A neutral missing Nb atom in C15 NbCo2 (supercell of 24 atoms) was studied in GGA-PBE, where its density of states within about 0.4 eV of the Fermi level equals 1.502 states/eV per atom, its spin polarisation near the Fermi level equals -8.39 % and its largest spin moment on one atom equals 0.405 μB.

Within r²SCAN, B1 Ga1 Sb2 (space group No. 160) is found to have a density of states within about 0.4 eV of the Fermi level of 0.054 states/eV per atom.